DFT results

crystal, system, theory, remark, result
trimethyl(pyrrolidino)silane adsorbed on amorphous Si3N4 with 4.3 NH2 and 4.3 NH per nm², "coverage 0.86 per nm², intact", r2SCAN+rVV10, "one small patch, and a learned potential made the glass; the surface is metastable, as it has a lower form", E_def(surface) 0.01 eV; E(adsorbate in adsorbed geometry) − E(relaxed free adsorbate) 0.01 eV; E_int between the deformed adsorbate and surface -0.85 eV; nonlocal dispersion contribution to the adsorption energy -0.50 eV
elementary step CFO* + * → CO* + F* on W(110), -, RPBE//rev-vdW-DF2, -, energy barrier for the surface reaction from the adsorbed initial state 0.30 eV
gaseous AlF3, name: aluminium trifluoride, ωB97M-V//ωB97X-D3(BJ), -, contribution of fluorine 2p atomic orbitals to the molecular orbital that loses an electron on vertical ionization 100 %; root-mean-square radius of the orbital emptied on vertical ionisation 1.8 Å
the reaction Ru(cymene)(tmm)* → Ru(CH2C(CH)CH2)(cymene)* + H* on Ru(0001) precovered with 5.0 H per nm², "1.59 nm² cell, cymene: p-cymene, tmm: trimethylenemethane", harmonic transition-state theory on optB88-vdW//rev-vdW-DF2, "the same calculation in rev-vdW-DF2 missed its lab check on clean surfaces' barriers; the search may have missed a lower arrangement of the layer; may be too fast, as any rise to the separated fragments isn't counted", log10 kf(200 °C) in s⁻¹ 8.5; log10 kf(300 °C) in s⁻¹ 9.4; log10 kf(400 °C) in s⁻¹ 10.0
clean Cu(111), "reaction [C2H2O2]H* + RuO4 → [C2H2O2]ORuO2(OH)* at a full inhibitor layer of acetic acid (bound by AcOH → C2H3O2* + ½ H2; 6.7 per nm²), 1.48 nm² cell", rev-vdW-DF2//r2SCAN+rVV10, not checked against measurements, energy of the adsorbed products relative to the separated reactants -0.71 eV
gaseous MnBr(CO), name: bromo(carbonyl)manganese, binary-encounter-Bethe (BEB) theory on Hartree-Fock orbitals with an ωB97M-V threshold, not checked against measurements; Hartree-Fock's electronic state may differ from DFT's, total electron impact ionisation cross-section at 50 eV 9.23 Å²; total electron impact ionisation cross-section at 70 eV 9.71 Å²; total electron impact ionisation cross-section at 100 eV 9.49 Å²; total electron impact ionisation cross-section at 200 eV 7.73 Å²; total electron impact ionisation cross-section at 500 eV 4.71 Å²; total electron impact ionisation cross-section at 1000 eV 2.91 Å²
amorphous GaZnO_x (Ga/Zn = 1/1), "H atom (neighbours Ga at 1.59 Å (which has 4 O), Zn at 1.91 Å (3 O); nearest O at 2.83 and 2.83 Å) at an O vacancy holding one H (charge 0; as H on metal; the missing O was bonded to 2 Ga and 1 Zn; nearest metals Ga at 1.9 Å, Ga at 1.9 Å, Zn at 2.0 Å, Ga at 3.6 Å and Ga at 3.6 Å)", HSE06 on r2SCAN geometries, a learned potential made the glass; it may ionize in a larger cell; this form is never the stable one in HSE06, site-projected s spin magnetisation (PAW sphere) 0.011 electrons
gaseous Ru(chd)(CO)2, "name: dicarbonyl(1,3-cyclohexadiene)ruthenium", B2GP-PLYP-D3(BJ)//ωB97X-D3(BJ), not checked against measurements, IP_vert 8.13 eV; adiabatic ionization energy 7.22 eV; VEA 0.91 eV; adiabatic EA 1.21 eV; vertical photodetachment energy of the anion 1.41 eV
bare Co(0001), "butanal adsorbed, 0.84 nm² cell", RPBE//r2SCAN+rVV10, not checked against measurements, "adsorption energy for molecular (undissociated) adsorption, negative if favourable 0.10 eV"
H interstitial in amorphous InGaZnO₄ (cooling rate 270 K/ps), 168-atom sample no. 5, HSE06 (relaxed in HSE06), "a learned potential made the glass; the activation energy is too high, to judge by measurements", "migration energy for long-range transport measured from the global-minimum site, charge state +1 1.11 eV"
wurtzite Al0.75Sc0.25N with B on 8.33% of the cation sites, "(0001) film at +3% biaxial strain, one quasi-random Al32Sc12B4N48 cell", r2SCAN+rVV10, -, effective coordination of N atoms 3.2; average bond length lav of N 1.852 Å
substrate-free 1L-GaS with one adsorbed Al atom, -, HSE06, "such sites, shapes and spins missed their lab check", "total spin moment, charge state +2 1 μB; nearest-neighbor distance of the Al atom (to S) in the +2 charge state 2.39 Å; h_Al above the outer atomic plane (q = +2) 1.30 Å; Bader partial charge on the Al atom, cell charge +2 1.60 e; total spin moment, charge state +1 0.0 μB; nearest-neighbor distance of the Al atom (to S) in the +1 charge state 2.86 Å"